First-principles data

DFT (r2SCAN) run on ZnCdMgO3 in No. 4, biaxially strained by +3% in the (001) plane finished: longest distance from Mg to its first shell of neighbours = 2.014 Å, strain normal to the (001) plane = -6.282 %
rev-vdW-DF2 run on CuMg2GeO4 in No. 8, +1.5% uniaxial strain parallel to [001] finished: longest distance from Mg to its first shell of neighbours = 2.149 Å, mean transverse strain = -0.320 %
DFT (PBE) run on ordered Mg2Sn0.5Si0.5O4 in No. 10, under 3 GPa finished: longest distance from Mg to its first shell of neighbours = 2.232 Å, change in volume = -2.439 %
DFT (PBEsol) run on inverse spinel magnesium gallate in No. 74, +0.75% uniaxial strain parallel to [001] finished: longest distance from Mg to its first shell of neighbours = 2.071 Å, mean transverse strain = -0.256 %